Simulation summary

[HSE06 with spin–orbit coupling] InGaN (25% In)–AlGaN (37.5% Al) heterointerface, pseudomorphic on ZnO(10−10): electron barrier from In0.25Ga0.75N into Al0.375Ga0.625N = 0.886 eV, calculated band gap Eg of In0.25Ga0.75N = 2.42 eV, calculated band gap Eg of Al0.375Ga0.625N = 3.63 eV
[HSE06 with spin–orbit coupling] InP–InAlAs (68.75% In) heterointerface, pseudomorphic on In0.75Al0.25As(001): electron barrier from InP into In0.6875Al0.3125As = -0.0523 eV, hole barrier from InP into In0.6875Al0.3125As = -0.219 eV, calculated band gap Eg of InP = 1.21 eV, calculated band gap Eg of In0.6875Al0.3125As = 0.938 eV
[HSE06 with spin–orbit coupling] Si–Ge heterointerface, pseudomorphic on Si0.5Ge0.5(001): electron barrier from Si into Ge = 0.674 eV, hole barrier from Si into Ge = -0.785 eV, calculated band gap Eg of Si = 0.793 eV, calculated band gap Eg of Ge = 0.681 eV [lab value: the interface of Ge with Si: valence band offset 0.17 eV (in size, disordered overlayer deposited at room temperature, same for both growth sequences); the interface of Ge with Si (amorphous): conduction band offset 0.5 eV (Si's edge is the higher, film, a-Si/a-Ge, from optical gaps and measured zero valence offset)]
[HSE06 with spin–orbit coupling] CdSe–Zn0.3125Cd0.5Mg0.1875S0.1875Te0.8125 heterointerface, pseudomorphic on CdSe(001): electron barrier from CdSe into Zn0.3125Cd0.5Mg0.1875S0.1875Te0.8125 = 0.835 eV, hole barrier from CdSe into Zn0.3125Cd0.5Mg0.1875S0.1875Te0.8125 = -0.588 eV, calculated band gap Eg of CdSe = 1.39 eV, calculated band gap Eg of Zn0.3125Cd0.5Mg0.1875S0.1875Te0.8125 = 1.63 eV
[HSE06 with spin–orbit coupling] GaAsP (87.5% P)–In0.25Ga0.75As0.8125P0.1875 heterointerface, pseudomorphic on GaAs(001): electron barrier from GaAs0.125P0.875 into In0.25Ga0.75As0.8125P0.1875 = -0.214 eV, hole barrier from GaAs0.125P0.875 into In0.25Ga0.75As0.8125P0.1875 = -0.235 eV, calculated band gap Eg of GaAs0.125P0.875 = 1.61 eV, calculated band gap Eg of In0.25Ga0.75As0.8125P0.1875 = 1.17 eV
[HSE06 with spin–orbit coupling] Ge–SiGe (81.25% Ge) heterointerface, pseudomorphic on Ge(001): electron barrier from Ge into Si0.1875Ge0.8125 = -0.00922 eV, hole barrier from Ge into Si0.1875Ge0.8125 = 0.117 eV, calculated band gap Eg of Ge = 0.716 eV, calculated band gap Eg of Si0.1875Ge0.8125 = 0.824 eV
[HSE06 with spin–orbit coupling] GaP–AlP heterointerface, pseudomorphic on AlP(001): electron barrier from GaP into AlP = -0.531 eV, hole barrier from GaP into AlP = 0.632 eV, calculated band gap Eg of GaP = 2.15 eV, calculated band gap Eg of AlP = 2.25 eV [lab value: the interface of AlP with GaP (zincblende): valence band offset 0.55 eV (GaP's edge is the higher)]
[HSE06 with spin–orbit coupling] AlP/Al0.6875Ga0.3125P on AlP(001): electron barrier from AlP into Al0.6875Ga0.3125P = 0.163 eV, hole barrier from AlP into Al0.6875Ga0.3125P = -0.191 eV, calculated band gap Eg of AlP = 2.25 eV, calculated band gap Eg of Al0.6875Ga0.3125P = 2.22 eV
[HSE06 with spin–orbit coupling] AlGaN (37.5% Al)–In0.0625Al0.0625Ga0.875N heterointerface, pseudomorphic on GaN(0001): electron barrier from Al0.375Ga0.625N into In0.0625Al0.0625Ga0.875N = -0.530 eV, calculated band gap Eg of Al0.375Ga0.625N = 3.88 eV, calculated band gap Eg of In0.0625Al0.0625Ga0.875N = 3.07 eV
[a dielectric-dependent hybrid with spin–orbit coupling] YInO3–YLuO3 heterointerface, pseudomorphic on BaSn0.5Ti0.5O3(001) (remark: this method failed a lab check: barrier for electrons): electron barrier from YInO3 into YLuO3 = 2.05 eV
[HSE06 with spin–orbit coupling] In0.25Al0.75As0.8125P0.1875–In0.5Ga0.5As0.0625P0.9375 heterointerface, pseudomorphic on GaAs(001): electron barrier from In0.25Al0.75As0.8125P0.1875 into In0.5Ga0.5As0.0625P0.9375 = -0.0197 eV, hole barrier from In0.25Al0.75As0.8125P0.1875 into In0.5Ga0.5As0.0625P0.9375 = 0.0207 eV, calculated band gap Eg of In0.25Al0.75As0.8125P0.1875 = 1.85 eV, calculated band gap Eg of In0.5Ga0.5As0.0625P0.9375 = 1.86 eV
[HSE06 with spin–orbit coupling] GaN–AlGaN (75% Al) heterointerface, pseudomorphic on GaN(0001): electron barrier from GaN into Al0.75Ga0.25N = 0.895 eV, calculated band gap Eg of GaN = 3.22 eV, calculated band gap Eg of Al0.75Ga0.25N = 4.54 eV
[a dielectric-dependent hybrid with spin–orbit coupling] LaAl0.25Sc0.75O3–BaHf0.5Ti0.5O3 heterointerface, pseudomorphic on BaHf0.5Ti0.5O3(001) (remark: this method failed a lab check: barrier for electrons): electron barrier from LaAl0.25Sc0.75O3 into BaHf0.5Ti0.5O3 = -2.01 eV
[HSE06 with spin–orbit coupling] GaAs–AlAsP (18.75% P) heterointerface, pseudomorphic on GaAs(110): electron barrier from GaAs into AlAs0.8125P0.1875 = 0.0241 eV, hole barrier from GaAs into AlAs0.8125P0.1875 = 0.658 eV, calculated band gap Eg of GaAs = 1.30 eV, calculated band gap Eg of AlAs0.8125P0.1875 = 1.99 eV
[HSE06 with spin–orbit coupling] GaAs/In0.125Al0.3125Ga0.5625As on GaAs(001): electron barrier from GaAs into In0.125Al0.3125Ga0.5625As = 0.150 eV, hole barrier from GaAs into In0.125Al0.3125Ga0.5625As = 0.116 eV, calculated band gap Eg of GaAs = 1.30 eV, calculated band gap Eg of In0.125Al0.3125Ga0.5625As = 1.57 eV
[HSE06 with spin–orbit coupling] ZnCdSe (56.25% Zn)–ZnMgSe (81.25% Zn) heterointerface, pseudomorphic on InP(001): electron barrier from Zn0.5625Cd0.4375Se into Zn0.8125Mg0.1875Se = 0.430 eV, hole barrier from Zn0.5625Cd0.4375Se into Zn0.8125Mg0.1875Se = 0.0594 eV, calculated band gap Eg of Zn0.5625Cd0.4375Se = 1.78 eV, calculated band gap Eg of Zn0.8125Mg0.1875Se = 2.27 eV